DFT results

crystal; symmetry; system; method; remark; result
cubic AlN; F-43m; (111) plane strained biaxially by +2.25%, remaining dimensions unchanged; DFT (PBEsol); -; "mean distance to the closest neighbouring atom 1.910 Å; shortest N nearest-neighbour distance 1.910 Å; maximum distance from N to its first-shell neighbors 1.929 Å"
tetragonal Ni3Pd3FeMn; P4mm; (001) plane strained biaxially by -1.5%, remaining dimensions unchanged; DFT (PBEsol); -; "mean distance to the closest neighbouring atom 2.494 Å; shortest Ni nearest-neighbour distance 2.409 Å; maximum distance from Ni to its first-shell neighbors 2.595 Å"
hexagonal VN; P63/mmc; at the lattice parameters of MoN; DFT (PBEsol); -; "mean distance to the closest neighbouring atom 2.155 Å; average distance from the V site to its 6 nearest neighbors 2.162 Å"
hexagonal La8Te; P-62m; strained +4.5% in shear between [11-20] and [1-100]; DFT (PBEsol); -; "mean distance to the closest neighbouring atom 3.361 Å; shortest Te nearest-neighbour distance 3.213 Å; maximum distance from Te to its first-shell neighbors 3.828 Å"
MoS2; -; sheet, -1.2% biaxial strain in its plane; DFT (PBE); -; "mean distance to the closest neighbouring atom 2.404 Å; distance between the outermost atomic planes 3.151 Å; shortest S nearest-neighbour distance 2.404 Å; maximum distance from S to its first-shell neighbors 2.404 Å"
PbO; -; sheet, +6% uniaxial strain in its plane, at right angles to a shortest lattice vector; DFT (PBE); -; "mean distance to the closest neighbouring atom 2.326 Å; distance between the outermost atomic planes 2.363 Å; shortest O nearest-neighbour distance 2.326 Å; maximum distance from O to its first-shell neighbors 2.398 Å; in-plane transverse strain -5.462 %"
In3As2Sb; P3m1; +2.4% shear strain between [1-100] and [0001]; DFT (PBEsol); -; "mean distance to the closest neighbouring atom 2.677 Å; shortest As nearest-neighbour distance 2.633 Å; maximum distance from As to its first-shell neighbors 2.680 Å"
Mo3SSe2Te3; -; 2D slab; rev-vdW-DF2; -; "mean distance to the closest neighbouring atom 2.590 Å; distance between the outermost atomic planes 17.89 Å; lattice parameter a 3.354 Å; average distance from the Mo site to its 6 nearest neighbors 2.635 Å"
Nb4TaVC2N4; Cm; +2% uniaxial strain along [100], other dimensions held; r2SCAN meta-GGA; -; "mean distance to the closest neighbouring atom 2.216 Å; shortest Ta nearest-neighbour distance 2.220 Å; maximum distance from Ta to its first-shell neighbors 2.230 Å"
GeSiO4; Ima2; on the lattice of SnSiO4; DFT (PBE); -; "mean distance to the closest neighbouring atom 1.715 Å; average distance from the Ge site to its 4 nearest neighbors 1.798 Å"
rhombohedral NbZr3C4; R-3m; uniaxially strained by +2.4% along [1-100], zero transverse strain; DFT (PBE); -; "mean distance to the closest neighbouring atom 2.321 Å; shortest C nearest-neighbour distance 2.282 Å; maximum distance from C to its first-shell neighbors 2.386 Å"
monoclinic Si11C; Cm; strained +1.5% in shear between [010] and [001]; r2SCAN meta-GGA; -; "mean distance to the closest neighbouring atom 2.204 Å; shortest Si nearest-neighbour distance 1.977 Å; maximum distance from Si to its first-shell neighbors 2.442 Å"
rock-salt ZnO; Fm-3m; +1% biaxial strain in the (001) plane, other dimensions held; DFT (PBEsol); -; "mean distance to the closest neighbouring atom 2.137 Å; shortest O nearest-neighbour distance 2.137 Å; maximum distance from O to its first-shell neighbors 2.158 Å"
NbP; I41md; -3% uniaxial strain along [110], other dimensions held; DFT (PBEsol); -; "mean distance to the closest neighbouring atom 2.463 Å; shortest P nearest-neighbour distance 2.463 Å; maximum distance from P to its first-shell neighbors 2.528 Å"
tetragonal CdSnSeTe; P4/mmm; at the lattice parameters of SnGeSeTe; DFT (PBEsol); -; "mean distance to the closest neighbouring atom 2.949 Å; average distance from the Cd site to its 6 nearest neighbors 2.980 Å"
monoclinic BaCsSb4; Pm; (100) plane strained biaxially by +1%, remaining dimensions unchanged; DFT (PBE); -; "mean distance to the closest neighbouring atom 3.190 Å; shortest Ba nearest-neighbour distance 3.522 Å; maximum distance from Ba to its first-shell neighbors 4.359 Å"
monoclinic InSc2YN4; P2/m; strained +3% in shear between [100] and [010]; DFT (PBEsol); -; "mean distance to the closest neighbouring atom 2.261 Å; shortest N nearest-neighbour distance 2.231 Å; maximum distance from N to its first-shell neighbors 2.398 Å"
Ga5P2As2Sb; I-4m2; on the lattice of In5P2As2Sb; DFT-LDA; -; "mean distance to the closest neighbouring atom 2.594 Å; average distance from the Ga site to its 4 nearest neighbors 2.617 Å"
monoclinic ordered Sn0.125Ge0.875; Cm; strained +2.25% in shear between [010] and [100]; DFT (PBE); -; "mean distance to the closest neighbouring atom 2.513 Å; shortest Ge nearest-neighbour distance 2.473 Å; maximum distance from Ge to its first-shell neighbors 2.667 Å"
VSeTe; -; 2D slab, +0.75% in-plane uniaxial strain perpendicular to the shortest lattice vector; DFT (PBEsol); -; "mean distance to the closest neighbouring atom 2.540 Å; distance between the outermost atomic planes 3.316 Å; shortest V nearest-neighbour distance 2.463 Å; maximum distance from V to its first-shell neighbors 2.700 Å; in-plane transverse strain -0.242 %"
orthorhombic ordered Ta0.25Nb0.75O2; Cmmm; -1% axial strain in the [001] direction; DFT (PBEsol); doubtful: the cell may not be fully relaxed; "mean distance to the closest neighbouring atom 2.011 Å; shortest Nb nearest-neighbour distance 2.005 Å; maximum distance from Nb to its first-shell neighbors 2.074 Å"
tetragonal La5Si3; I4/mcm; strained +1.2% in shear between [100] and [001]; DFT (PBEsol); -; "mean distance to the closest neighbouring atom 2.972 Å; shortest La nearest-neighbour distance 3.075 Å; maximum distance from La to its first-shell neighbors 3.553 Å"
orthorhombic Sc2GaIn2Sb5; Imm2; at the lattice parameters of In2GaAl2Sb5; DFT (PBE); -; "mean distance to the closest neighbouring atom 2.731 Å; average distance from the Sc site to its 4 nearest neighbors 2.796 Å"
orthorhombic Ti2LuRbO6; Amm2; at the lattice parameters of KLuTi2O6; DFT (PBE); -; "mean distance to the closest neighbouring atom 1.996 Å; average distance from the Rb site to its 20 nearest neighbors 3.106 Å"